| Compound | Space group | System | Method | Remark | Result |
|---|---|---|---|---|---|
| NbMoCr2C2 | P4mm | - | r2SCAN meta-GGA | - | lattice constant a 3.075 angstrom; lattice parameter c 7.109 angstrom |
| Ca<sub>2</sub>Ir<sub>4</sub>ZnP<sub>3</sub> | P-4m2, No. 115 | neutral Ir vacancy defect (site 2 of 3), 30-atom cell | r2SCAN meta-GGA | - | density of states within about 0.4 eV of the Fermi energy 0.399 states/eV per atom |
| Mg<sub>3</sub>AgIn | Pm-3m, No. 221 | neutral Mg vacancy defect (14-fold site), 30-atom cell | HSEsol | - | density of states within about 0.4 eV of the Fermi energy 0.296 states/eV per atom |
| CaPtGa(11-20) surface | P-6m2, No. 187 | 10.7 Å film | optB86b-vdW | doubtful: it includes the strain energy of another functional's geometry | surface formation energy 1.19 J/m2 |
| Zr<sub>4</sub>TaN<sub>4</sub>(001) surface | I4/m, No. 87 | 4.6 Å film | r2SCAN meta-GGA | - | vacuum work function 2.81 eV |
| La<sub>2</sub>Sb | P4/nmm, No. 129 | neutral La vacancy defect (5-fold site), 24-atom cell | DFT (PBEsol) | - | density of states within about 0.4 eV of the Fermi energy 1.170 states/eV per atom |
| Ni<sub>3</sub>Al | P6<sub>3</sub>/mmc, No. 194 | neutral Al vacancy defect, 24-atom cell | r2SCAN meta-GGA | - | average nearest-neighbor outward relaxation at the defect site -0.035 angstrom; largest displacement of a host atom 0.038 angstrom |
| Na<sub>2</sub>BiSbTe<sub>4</sub> | P2/m, No. 10 | - | HSE06 hybrid DFT | - | theoretical max. energy gap near E<sub>F</sub> 1.325 eV; theoretical occupied-unoccupied gap 1.325 eV |
| Pb<sub>2</sub>HfSnO<sub>6</sub> | R3, No. 146 | - | HSE06 hybrid DFT | - | theoretical max. energy gap near E<sub>F</sub> 4.082 eV; theoretical occupied-unoccupied gap 4.082 eV |
| Y2ZrRh3 | P-3m1 | (10-10) surface, 4.1 Å film | MS-B86bl | - | vacuum work function 2.83 eV |
| RbAgO<sub>2</sub> | Pmmm, No. 47 | - | DFT (PBEsol) | - | theoretical max. energy gap near E<sub>F</sub> 0.740 eV; theoretical occupied-unoccupied gap 0.740 eV |
| PdNi<sub>2</sub>InSb(11-20) surface | P3m1, No. 156 | 4.2 Å film | HSE06 hybrid DFT | doubtful: it includes the strain energy of another functional's geometry | surface formation energy 1.15 J/m2 |
| SrAc<sub>2</sub>S<sub>2</sub>H<sub>4</sub> | I4/mmm, No. 139 | - | DFT (PBEsol) | - | theoretical max. energy gap near E<sub>F</sub> 1.085 eV; theoretical occupied-unoccupied gap 1.085 eV |
| VAu<sub>4</sub> | Fmmm, No. 69 | neutral H at an interstitial site, 30-atom cell | DFT-LDA | - | density of states within about 0.4 eV of the Fermi energy 0.663 states/eV per atom; total magnetic moment per cell 0.014 μB; highest spin moment of any atom 1.494 μB |
| La<sub>2</sub>FeAlC | P4/mmm, No. 123 | - | r2SCAN meta-GGA | - | net spin moment 0.26 μB/atom |
| Al7As2Sb5 | R3m | Ge substituting for Al (site 3 of 7), 1 in 21 | r2SCAN meta-GGA | doubtful | total magnetic moment per cell 0.333 μB; highest spin moment of any atom 0.044 μB |
| LaPtAuSi2 | - | (100) film, about 11 Å thick (on the ordered crystal's own axes), with Pd for the outermost Au | r2SCAN meta-GGA | - | density of states within about 0.2 eV of the Fermi energy 0.485 states/eV per atom |
| Ni7Al3 | C2/m | - | DFT (PBEsol) | without LO-TO splitting | ω<sub>max</sub>(Γ) 368 cm-1 |
| SrPtAuSn2 | - | (100) film, about 9 Å thick (on the ordered crystal's own axes), with In for the outermost Sn | WC | - | vacuum work function 3.56 eV |
| Sr<sub>3</sub>Al<sub>3</sub>Ge<sub>2</sub>NbO<sub>14</sub> | P321, No. 150 | - | r2SCAN meta-GGA | - | E<sub>onset</sub> (α = 10 μm⁻¹) 4.494 eV; reflectance (589 nm) 9.161 %; n at 589 nm 1.868; k at 589 nm 0.000; n at 193 nm 1.954; k at 193 nm 0.550 |
| Hf<sub>2</sub>RuSi<sub>2</sub> | C2/m, No. 12 | neutral Hf vacancy defect (16-fold site), 30-atom cell, from the pure elements | SOGGA | doubtful: it includes the strain energy of another functional's geometry | ΔE<sub>f</sub> 4.37 eV |
| Ti<sub>3</sub>MoIr(001) surface | Cmcm, No. 63 | 4.4 Å film | r2SCAN meta-GGA | - | average nearest-neighbor distance 2.483 angstrom; geometric slab thickness excluding atomic radii 2.097 angstrom; separation of the closest pair of atoms 2.434 angstrom |
| Zr3Pd2Al | P4/mmm | Ta substituting for Zr (next to 4 Al, 4 Pd and 4 Zr), 1 in 12 | rev-vdW-DF2 | doubtful: it includes the strain energy of another functional's geometry | substitution energy 0.83 eV |
| SrAg<sub>6</sub>Sn<sub>2</sub> | P4/mmm, No. 123 | Pb dopant on an Ag site (14-fold site), 1 in 24 | HSE06 hybrid DFT | - | density of states within about 0.4 eV of the Fermi energy 0.251 states/eV per atom |